Computed values

According to PBEsol on HSE06 geometries, an antimony substitutional on yttrium (Sb_Y) in bixbyite yttrium(III) oxide (charge +1, spin 1/2, on the Y site with 6 O at a mean 2.28 Å, about C3 symmetry, nucleus: Sb with 6 O at 2.12 to 2.22 Å, part of the defect and with the most spin) (remark: this charge is never the stable one) has an electric quadrupole coupling eQV_zz/h of the antimony-121 nucleus of -47.9 MHz and a Voronoi spin population of the atom of 0.246 electrons.

At the HSE06 level, an antimony substitutional on gallium (Sb_Ga) in monoclinic gallia (charge +1, spin 1/2, on the Ga site with 6 O at a mean 2.00 Å, about Cs symmetry, nucleus: Sb with 6 O at 2.05 to 2.17 Å, part of the defect and with the most spin) (remark: this charge is never the stable one) shows an electric quadrupole coupling eQV_zz/h of the antimony-121 nucleus of -52.9 MHz, a η_EFG of 0.57, a Voronoi spin population of the atom of 0.282 electrons, a l = 0 projected spin population in the atom's PAW sphere of 0.367 electrons, a spin-up minus spin-down p occupation in the atom's PAW sphere of -0.013 electrons and a d-projected spin magnetization within the atom's PAW sphere of -0.005 electrons.